First-principles data

- InY3Mg2 (1 1 0) [P4/mmm, #123], slab thickness = 8.0 Å: GGA-PBEsol density of states within about 0.2 eV of the Fermi level 1.096 states/eV per atom